First-principles data

crystal & symmetry & case & functional & result \\
\hline
PtPd₃Ni₄ & I4/mmm & -1.5% biaxial strain parallel to (001) & EAM (force field) & strain energy per atom 2.416 meV atom⁻¹; average in-plane stress (tensile positive) -2.126 GPa \\
Ga₄NP₂As & Cm & uniaxially strained by +3% along [001] & GFN1-xTB (tight binding) & strain energy per atom 5.521 meV atom⁻¹; axial stress under uniaxial loading (tensile positive) 2.912 GPa \\
ZnCl2 & - & sheet, -0.75% biaxial strain in its plane & PBEsol+U & strain energy per atom 0.936 meV atom⁻¹; mean in-plane stress (σxx + σyy)/2 (negative in compression) -0.499 N/m \\
Ga4P2AsSb & P3m1 & -1.5% biaxial strain in the (0001) plane & N12 & strain energy per atom 5.981 meV atom⁻¹; average in-plane stress (tensile positive) -2.641 GPa \\
alpha-PbO2-type GeO2 & Pbcn & -2% biaxial strain in the (010) plane & PBEsol & strain energy per atom 11.05 meV atom⁻¹; average in-plane stress (tensile positive) -9.349 GPa \\
L11 PtCu & - & uniaxially strained by -1.5% along [112̄0] & EAM (force field) & strain energy per atom 1.295 meV atom⁻¹; axial stress under uniaxial loading (tensile positive) -2.205 GPa \\
ZrMnGe & I4/mmm & uniaxial [001] strain of +2.25%, laterally clamped & SevenNet-l3i5 (machine-learned potential) & strain energy per atom 4.623 meV atom⁻¹; axial stress under uniaxial loading (tensile positive) 3.784 GPa \\
In5Br4I & C2/m & +2.4% shear strain between [001] and [010] & SevenNet-l3i5 (machine-learned potential) & strain energy per atom 0.505 meV atom⁻¹; shear stress 0.170 GPa \\
Zr₂Co₂Sn & P4/mbm & uniaxial [001] strain of +3%, laterally clamped & MACE-MPA-0 (machine-learned potential) & strain energy per atom 7.146 meV atom⁻¹; axial stress under uniaxial loading (tensile positive) 4.220 GPa \\
Nb₃Zr₂W₃ & Immm & strained +3.6% in shear between [100] and [001] & CHGNet 0.3.0 (machine-learned potential) & strain energy per atom 2.931 meV atom⁻¹; shear stress 1.354 GPa \\
scheelite-type LuVO₄ & - & -2.4% biaxial strain parallel to (110) & MACE-MPA-0 (machine-learned potential) & strain energy per atom 7.006 meV atom⁻¹; average in-plane stress (tensile positive) -3.795 GPa \\
Mn₂RuAuSb₂ & P4̄m2 & uniaxially strained by +3% along [110] & PET-OMat-S (machine-learned potential) & strain energy per atom 3.609 meV atom⁻¹; axial stress under uniaxial loading (tensile positive) 1.936 GPa \\
Nb₂CN & P3̄m1 & (101̄0) in-plane biaxial strain of +1.5%, no out-of-plane cell relaxation & PET-OMat-S (machine-learned potential) & strain energy per atom 10.61 meV atom⁻¹; average in-plane stress (tensile positive) 9.863 GPa \\
Sr₂Zn₃Al₅ & P4̄m2 & +1.5% biaxial strain parallel to (110) & r²SCAN-L & strain energy per atom 2.587 meV atom⁻¹; average in-plane stress (tensile positive) 1.639 GPa \\
MnCo₇ & Fm3̄m & +1% biaxial strain parallel to (110) & SevenNet-l3i5 (machine-learned potential) & strain energy per atom 2.148 meV atom⁻¹; average in-plane stress (tensile positive) 3.191 GPa \\
TiMnO4 & P21/c & +1% biaxial strain in the (001) plane & SevenNet-0 (machine-learned potential) & strain energy per atom 1.702 meV atom⁻¹; average in-plane stress (tensile positive) 2.600 GPa \\
BaSeP2O8 & C2/m & -1.5% biaxial strain in the (001) plane & MACE-MPA-0 (machine-learned potential) & strain energy per atom 2.871 meV atom⁻¹; average in-plane stress (tensile positive) -2.107 GPa \\
LaRu₂GeSi & I4mm & (001) in-plane biaxial strain of +2.25%, no out-of-plane cell relaxation & PET-MAD-S 1.6 (machine-learned potential) & strain energy per atom 15.40 meV atom⁻¹; average in-plane stress (tensile positive) 5.797 GPa \\
ZrNbFe2P2 & Pmn21 & +1.5% shear strain between [001] and [010] & MACE-MPA-0 (machine-learned potential) & strain energy per atom 1.221 meV atom⁻¹; shear stress 1.947 GPa \\
CsNaBr₂ & P4/nmm & +0.75% biaxial strain parallel to (001) & PBEsol & strain energy per atom 0.388 meV atom⁻¹; average in-plane stress (tensile positive) 0.239 GPa \\
Pb₂SeS & P4/mmm & +0.75% biaxial strain parallel to (001) & PBEsol & strain energy per atom 1.340 meV atom⁻¹; average in-plane stress (tensile positive) 1.086 GPa \\
BaCrO₄ & I4₁/a & uniaxially strained by -0.5% along [100] & PET-MAD-S 1.6 (machine-learned potential) & strain energy per atom 0.048 meV atom⁻¹; axial stress under uniaxial loading (tensile positive) -0.189 GPa \\
KClF₆ & R3̄m & (112̄0) in-plane biaxial strain of +1.6%, no out-of-plane cell relaxation & PET-MAD-S 1.6 (machine-learned potential) & strain energy per atom 1.100 meV atom⁻¹; average in-plane stress (tensile positive) 0.708 GPa \\
Sn₃S & Pmm2 & (001) in-plane biaxial strain of +3%, no out-of-plane cell relaxation & PBEsol & strain energy per atom 17.85 meV atom⁻¹; average in-plane stress (tensile positive) 3.409 GPa \\
LaPS & Pnma & +3% uniaxial strain along [100], other dimensions held & PET-MAD-S 1.6 (machine-learned potential) & strain energy per atom 7.493 meV atom⁻¹; axial stress under uniaxial loading (tensile positive) 3.243 GPa \\
TiAl₇ & Fm3̄m & +1% biaxial strain parallel to (001) & PET-OMat-S (machine-learned potential) & strain energy per atom 1.521 meV atom⁻¹; average in-plane stress (tensile positive) 1.455 GPa \\
Ba2SrI6 & P-62m & -0.8% uniaxial strain along [11-20] & r2SCAN & strain energy per atom 0.229 meV atom⁻¹; axial stress under uniaxial loading (tensile positive) -0.207 GPa \\
In₄N₃P & Cm & +2.4% biaxial strain parallel to (001) & GFN1-xTB (tight binding) & strain energy per atom 7.642 meV atom⁻¹; average in-plane stress (tensile positive) 2.593 GPa \\
AlHf₂NbO₈ & I4̄m2 & -0.8% biaxial strain parallel to (001) & SevenNet-l3i5 (machine-learned potential) & strain energy per atom 1.708 meV atom⁻¹; average in-plane stress (tensile positive) -2.795 GPa \\
AgGaS₂ & P3m1 & uniaxially strained by +3% along [112̄0] & LDA & strain energy per atom 3.529 meV atom⁻¹; axial stress under uniaxial loading (tensile positive) 1.994 GPa \\
ZnNbF6 & Fm-3m & -1.5% biaxial strain in the (001) plane, other dimensions held & PET-MAD-S 1.6 (machine-learned potential) & strain energy per atom 5.387 meV atom⁻¹; average in-plane stress (tensile positive) -3.858 GPa \\
Ag₃Cu₃Pt & Cmcm & (100) in-plane biaxial strain of +1%, no out-of-plane cell relaxation & PET-OMat-S (machine-learned potential) & strain energy per atom 2.371 meV atom⁻¹; average in-plane stress (tensile positive) 2.474 GPa \\